Computed values

crystal  symmetry  case  functional  remark  result
cubic In<sub>2</sub>O<sub>3</sub> (Ia-3) doped with 1.9×10²¹ cm⁻³ Br (4.17% of the O sites)  -  periodic charge-neutral doping, pristine r2SCAN lattice constants, SOC not included  r²SCAN  the same calculation in HSE06 missed its lab check  ΔE<sub>BM</sub> (pristine host, rigid-band model, equal electron density) 1.716 eV; optical effective mass m*<sub>opt</sub> from rigidly filling the undoped host's conduction band with as many electrons 0.463 m_e; unscreened plasma energy of the undoped host in the rigid-band approximation at the same electron concentration 2.38 eV
Mo  Im-3m  randomly placed F atoms on Mo sites, 12.0 per 100 lattice sites, atoms at rest, averaged over directions  LDA + Kubo-Greenwood on PBEsol geometries  the lattice partly rebuilt itself on relaxing  residual resistivity ρ<sub>0</sub> 84.4 uOhm cm; ratio of residual resistivity ρ<sub>0</sub> to defect content 7.0 μΩ cm per % of sites
monoclinic HfO<sub>2</sub>  -  Sc–Si defect pair (Sc<sub>Hf</sub>–Si<sub>Hf</sub>), charge 0, spin 1/2, about C1 symmetry, nucleus: Hf with 7 O at 2.03 to 2.25 Å, 2.21 Å from the atom with the most spin  HSE06  a lower, rearranged state exists; the isotropic part lacks core polarization  A<sub>iso</sub>(¹⁷⁷Hf) -22.2 MHz; dipolar ¹⁷⁷Hf hyperfine coupling constant T (A∥ = a<sub>iso</sub> + 2T) -0.69 MHz
HfB<sub>2</sub>  No. 191  W atom occupying a Hf lattice site (W<sub>Hf</sub>)  RPBE on r2SCAN geometries  not checked against measurements; may not be converged with the cell's size  dissolution energy of W with elemental bulk W and Hf as reference states 2.69 eV